Computed values

Task: estimate the transition-state theory on rev-vdW-DF2//r2SCAN+rVV10 result for the reaction AsH3(g) → AsH2* + H* (dissociative adsorption) at the two atoms of one dimer (bare Si and bare Si) on clean Si(001)-(2×1) surface with a nearby Sb atom in the nearest equivalent top site without a bond to the reaction site (2.36 nm² simulation cell) (remark: r2SCAN+rVV10 missed its lab check on barriers).
Answer: log10 k (s⁻¹) for barrier crossing from the adsorbed state, 800 °C 10.5 and log10 k (s⁻¹) for barrier crossing from the adsorbed state, 1000 °C 10.9

Task: estimate the r2SCAN+rVV10//rev-vdW-DF2 result for CH3C(CH2)CH3 adsorbed on Mo(111) (remark: the same calculation in rev-vdW-DF2 missed its lab check on binding energies).
Answer: harmonic free energy of adsorption at 10 Pa and 200 °C -0.39 eV, harmonic free energy of adsorption at 10 Pa and 300 °C -0.12 eV and harmonic free energy of adsorption at 10 Pa and 400 °C 0.15 eV